Calculated properties

At the r²SCAN+rVV10 level, NaTlBr₂ [I4₁/amd] shows a net magnetic moment of 0.0 μB/atom. According to r²SCAN+U, γ-manganese dioxide [C2/m] has a net magnetic moment of 0.3 μB/atom.